Simulation summary

Formula, Space group, Method, Result
GaPSeS3, P1, r2SCAN, maximum longitudinal piezoelectric stress coefficient 0.11 C/m2; highest longitudinal piezoelectric charge constant d 2.3 pC/N; maximum shear piezoelectric response d_shear 8.2 pC/N; hydrostatic d coefficient magnitude 2.0 pC/N; effective g33 along the optimum direction 33.1 mV m/N; square of the maximum thickness-mode electromechanical coupling factor 0.3 %
AlCr2VO6, R3, r2SCAN+U and HSE06, maximum longitudinal piezoelectric stress coefficient 0.32 C/m2; highest longitudinal piezoelectric charge constant d 1.1 pC/N; maximum shear piezoelectric response d_shear 2.2 pC/N; hydrostatic d coefficient magnitude 1.5 pC/N; effective g33 along the optimum direction 10.6 mV m/N; square of the maximum thickness-mode electromechanical coupling factor 0.2 %
Ca4MgNi3Si8O24, C2, r2SCAN+U and HSE06, maximum longitudinal piezoelectric stress coefficient 0.04 C/m2; highest longitudinal piezoelectric charge constant d 0.3 pC/N; maximum shear piezoelectric response d_shear 0.7 pC/N; hydrostatic d coefficient magnitude 0.1 pC/N; effective g33 along the optimum direction 4.2 mV m/N; square of the maximum thickness-mode electromechanical coupling factor 0.0 %
ordered Cd0.5Zn0.5S, I-42d, r2SCAN, maximum longitudinal piezoelectric stress coefficient 0.28 C/m2; highest longitudinal piezoelectric charge constant d 3.9 pC/N; maximum shear piezoelectric response d_shear 7.0 pC/N; hydrostatic d coefficient magnitude 0.0 pC/N; effective g33 along the optimum direction 47.8 mV m/N; square of the maximum thickness-mode electromechanical coupling factor 0.8 %
Ca3P4, Fdd2, r2SCAN, maximum longitudinal piezoelectric stress coefficient 0.26 C/m2; highest longitudinal piezoelectric charge constant d 2.6 pC/N; maximum shear piezoelectric response d_shear 3.3 pC/N; hydrostatic d coefficient magnitude 2.7 pC/N; effective g33 along the optimum direction 20.4 mV m/N; square of the maximum thickness-mode electromechanical coupling factor 0.5 %
Sr2VO3(PO4), Cm, r2SCAN, "maximum longitudinal piezoelectric stress coefficient 0.11 C/m2; hydrostatic d coefficient magnitude 1.8 pC/N; square of the maximum thickness-mode electromechanical coupling factor 0.2 %; highest e31,f under substrate clamping 0.16 C/m2; highest figure of merit for piezoelectric energy harvesting 0.41 GPa"
AgCuIn2S4, I-42m, r2SCAN, maximum longitudinal piezoelectric stress coefficient 0.31 C/m2; highest longitudinal piezoelectric charge constant d 5.2 pC/N; maximum shear piezoelectric response d_shear 10.2 pC/N; hydrostatic d coefficient magnitude 0.0 pC/N; effective g33 along the optimum direction 49.3 mV m/N; square of the maximum thickness-mode electromechanical coupling factor 0.9 %
ordered Mg0.5Cd0.5Te, Pmn2_1, r2SCAN+rVV10 and r2SCAN, maximum longitudinal piezoelectric stress coefficient 0.17 C/m2; highest longitudinal piezoelectric charge constant d 4.8 pC/N; maximum shear piezoelectric response d_shear 9.6 pC/N; hydrostatic d coefficient magnitude 0.6 pC/N; effective g33 along the optimum direction 59.8 mV m/N; square of the maximum thickness-mode electromechanical coupling factor 0.6 %
chalcopyrite cadmium tin phosphide, I-42d, r2SCAN+rVV10 and r2SCAN, maximum longitudinal piezoelectric stress coefficient 0.12 C/m2; highest longitudinal piezoelectric charge constant d 1.4 pC/N; maximum shear piezoelectric response d_shear 2.9 pC/N; hydrostatic d coefficient magnitude 0.0 pC/N; effective g33 along the optimum direction 11.6 mV m/N; square of the maximum thickness-mode electromechanical coupling factor 0.1 %
AgGaO2, Pna21, r2SCAN, "maximum longitudinal piezoelectric stress coefficient 0.55 C/m2; hydrostatic d coefficient magnitude 1.2 pC/N; effective g33 along the optimum direction 184 mV m/N; square of the maximum thickness-mode electromechanical coupling factor 2.3 %; maximum thickness-shear electromechanical coupling coefficient k² 9.8 %; highest e31,f under substrate clamping 0.89 C/m2"
rubidium difluoroiodate, Pca2_1, r2SCAN, maximum longitudinal piezoelectric stress coefficient 0.50 C/m2; highest longitudinal piezoelectric charge constant d 22.3 pC/N; maximum shear piezoelectric response d_shear 26.6 pC/N; hydrostatic d coefficient magnitude 10.7 pC/N; effective g33 along the optimum direction 396 mV m/N; square of the maximum thickness-mode electromechanical coupling factor 13.6 %
Ca2ZnAs2, Cmc2_1, r2SCAN, maximum longitudinal piezoelectric stress coefficient 0.86 C/m2; highest longitudinal piezoelectric charge constant d 21.4 pC/N; maximum shear piezoelectric response d_shear 29.8 pC/N; hydrostatic d coefficient magnitude 5.8 pC/N; effective g33 along the optimum direction 122 mV m/N; square of the maximum thickness-mode electromechanical coupling factor 7.1 %
Sr2P6O17, P21, r2SCAN, "maximum longitudinal piezoelectric stress coefficient 0.68 C/m2; highest longitudinal piezoelectric charge constant d 10.2 pC/N; maximum shear piezoelectric response d_shear 9.7 pC/N; effective g33 along the optimum direction 145 mV m/N; highest e31,f under substrate clamping 0.28 C/m2; highest figure of merit for piezoelectric energy harvesting 1.4 GPa"
Zn3CrN4, Pmn2_1, r2SCAN, maximum longitudinal piezoelectric stress coefficient 0.69 C/m2; highest longitudinal piezoelectric charge constant d 3.7 pC/N; maximum shear piezoelectric response d_shear 7.1 pC/N; hydrostatic d coefficient magnitude 0.4 pC/N; effective g33 along the optimum direction 22.0 mV m/N; square of the maximum thickness-mode electromechanical coupling factor 0.9 %
Dy3CuSiSe7, P6_3, r2SCAN, maximum longitudinal piezoelectric stress coefficient 1.57 C/m2; highest longitudinal piezoelectric charge constant d 49.8 pC/N; maximum shear piezoelectric response d_shear 54.3 pC/N; hydrostatic d coefficient magnitude 13.5 pC/N; effective g33 along the optimum direction 205 mV m/N; square of the maximum thickness-mode electromechanical coupling factor 19.8 %
AgCuF6, P312, r2SCAN and HSE06, maximum longitudinal piezoelectric stress coefficient 0.05 C/m2; highest longitudinal piezoelectric charge constant d 0.9 pC/N; maximum shear piezoelectric response d_shear 1.9 pC/N; hydrostatic d coefficient magnitude 0.0 pC/N; effective g33 along the optimum direction 15.4 mV m/N; square of the maximum thickness-mode electromechanical coupling factor 0.0 %